Simulation summary

| Crystal | Space group | System | Functional | Remark | Result |
|---|---|---|---|---|---|
| tetragonal intermetallic Ca4Pd | I4/mmm, No. 139 | - | DFT-r2SCAN | - | energy of formation -0.3 eV per atom |
| tetragonal La4Nb4W5O27 (lanthanum niobium tungsten oxide) | P4/mmm, No. 123 | wavelength: 633, thickness: 10 | DFT-r2SCAN | - | contrast of the reflectance between polarisations at 633 nm 7 points; mean absorption of a small sphere in water from 400 to 700 nm 17.4 μm² per μm³; mean absorption of a small sphere in water from 700 to 1350 nm 29.7 μm² per μm³; mean ε2 of the transitions between bands from 800 to 2500 nm 12.0 |
| scheelite-type NaIO4 | I4_1/a, No. 88 | - | r²SCAN+rVV10 | - | bulk modulus 39 GPa |
| tetragonal ZrTiSi2O8 | I-4m2, No. 119 | temperature: 300 | Boltzmann equation in PET-MAD, on a structure that the potential relaxed and DFT didn't | - | share of the lattice thermal conductivity that is tunnelling between modes at 300 K by the Boltzmann equation in a learned potential 4.20 %; share of the heat-carrying phonons' scattering that is by four-phonon collisions at 300 K by the Boltzmann equation in a learned potential 4.6 %; free path beyond which half of the heat is carried at 300 K by the Boltzmann equation in a learned potential 27.0 nm; lattice thermal conductivity along a at 300 K by the Boltzmann equation in a learned potential 10.93 W/(m K); lattice thermal conductivity along b at 300 K by the Boltzmann equation in a learned potential 10.93 W/(m K); lattice thermal conductivity along c at 300 K by the Boltzmann equation in a learned potential 12.14 W/(m K) |
| tetragonal Lu2CuO4 (lutetium copper oxide) | I4/mmm, No. 139 | - | r²SCAN+U with independent particles and r²SCAN+U's gap, where absorption reaches 1 per μm | by direct transitions alone, 0.89 eV above the indirect gap | photon energy at which absorption reaches 1 per μm 1.98 eV |
| monoclinic Na6SrBi2Mg2HgO12 | P2, No. 3 | - | DFT-r2SCAN | - | bulk modulus 85 GPa |
| tetragonal Cu2Sn2Si3P6 | I-42m, No. 121 | - | DFT-r2SCAN | - | volume 21 Å³ per atom |
| Sr2ZrNbO6 | P21/c | - | DFT-r2SCAN | - | calculated band gap 0.0 eV |
| (10-11)-oriented trigonal intermetallic Pt2Hg surface | P-3m1, No. 164 | - | r²SCAN+rVV10 | - | work function 4.8 eV |
| GdAu3O6 | P63mc | - | DFT-HSE06 | - | calculated least direct gap 3.27 eV; calculated band gap with spin-orbit coupling 3.06 eV |
| ScBe6C4 | R-3m | - | DFT-r2SCAN | - | bulk modulus 195 GPa |
| tetragonal Cu4Si5S8 | I-4, No. 82 | - | DFT-HSE06 | - | volume 26 Å³ per atom |
| Cs3Ge | I-43m | wavelength: 555, thickness: 200 | DFT-r2SCAN | - | least plasma energy over polarisations 1.53 eV; ratio of the second-greatest to the greatest of the three principal plasma energies 1; width of the clear window above the lowest plasmon 0.00 eV; reflectance at 555 nm 10 %; plasmonic quality −ε1/ε2 at 555 nm 0.00; lightness L* 38 |
| orthorhombic Ba4Mn2O7 (barium manganese oxide) | Cmce, No. 64 | temperature: 300 | DFT-r2SCAN | - | share of the heat-carrying phonons' scattering that is by four-phonon collisions at 300 K by the Boltzmann equation in r2SCAN 4.3 %; free path beyond which half of the heat is carried at 300 K by the Boltzmann equation in r2SCAN 61.5 nm |
| tetragonal intermetallic CaCu4Cd2 | I4/mmm, No. 139 | - | DFT-r2SCAN | - | calculated band gap 0.0 eV |
| tetragonal MgFeGe (magnesium iron germanide) | P4/nmm, No. 129 | - | DFT-r2SCAN | - | energy of formation -0.2 eV per atom |